ceria (CeO2) [Fm-3m], Ag on Ce's site / DFT (r2SCAN) / Bader charge of the Ag atom (defect charge +4): 1.26 e / Bader charge of the Ag atom (defect charge -1): 1.20 e / Bader charge of the Ag atom (defect charge -2): 1.03 e / Bader charge of the Ag atom (defect charge -3): 0.75 e